ordered AlAs0.25P0.75 (#215), biaxially strained by +1.5% in the (111) plane, cell otherwise fixed by GW (G0W0@PBE) => computed E_gap 1.88 eV
CuPt-ordered Ga0.5Al0.5As (#160) by GFN1-xTB (tight binding) => bulk modulus K 61 GPa
Sn3Pb2Si (P3m1) by DFT (PBEsol) => mean density of states in a window of roughly ±0.2 eV centred on EF 0.164 states/eV per atom
B6PSb5 (P3m1) by AM05 (remark: doubtful: it includes the strain energy of another functional's geometry) => ΔEf 0.32 eV atom⁻¹
double perovskite Ba2ScNbO6 (#225), +1.6% (001) biaxial strain by DFT (PBEsol) => volume per atom 14.1 Å³ per atom
PtPdNi2Si4 (#6) by DFT (PBEsol) => shortest Pt–neighbor distance in the first coordination shell 2.407 Å, longest Pt bond length in the first coordination shell 2.832 Å
TiTaO4 (#65), biaxially strained by +1% in the (100) plane, cell otherwise fixed by DFT (PBEsol) => mean density of states in a window of roughly ±0.2 eV centred on EF 0.532 states/eV per atom, spin polarisation of the electronic states near the Fermi level 47.27 %, maximum spin magnetic moment on a single atom 0.459 μB, strain energy per atom 3.330 meV per atom, mean in-plane stress (negative in compression) 5.293 GPa
YInAl2O6 (#164), lattice fixed to that of ScInAl2O6 by hybrid DFT (HSE06) => computed minimum direct energy gap 5.139 eV